First-principles data

We ran rev-vdW-DF2 on LaGeS (P4/nmm, no. 129) and found that its volume per atom is 24.5 Å3/atom.
When TlCs4I4Cl (I4, no. 79) (-1.6% uniaxial strain along [100]) is calculated with DFT (PBEsol), the volume per atom is 50.2 Å3/atom.
When Cd2BaO3 (Immm, no. 71) is calculated with MACE-MPA-0 (machine-learned potential), the G_Hill is 30.64 GPa, the isotropic Young's modulus in the Voigt–Reuss–Hill (VRH) scheme is 82.80 GPa, the Voigt-Reuss-Hill Poisson ratio ν_VRH is 0.351, the longitudinal wave velocity of the polycrystalline aggregate is 4.376 km/s, the S-wave velocity of the polycrystalline material is 2.095 km/s and the Debye temperature derived from elastic moduli is 276.8 K.
When Cu2SiS3 (Cmc21) (-2% uniaxial strain along [100]) is calculated with DFT (PBEsol), the volume per atom is 16.9 Å3/atom.